Computed values

Q: What does r²SCAN on HSE06 geometries give for the N(B)–H(i) complex in h-boron nitride (No. 194) (at the measured lattice, charge -2, spin 1/2, about C1 symmetry, nucleus: N with 1 N at 1.35 Å and 2 B at 1.44 to 1.51 Å, 1.35 Å from the atom with the most spin)?
A: The ¹⁴N quadrupole coupling constant e²qQ/h is 3.67 MHz and the N↑ − N↓ in the atom's Voronoi cell is 0.349 electrons.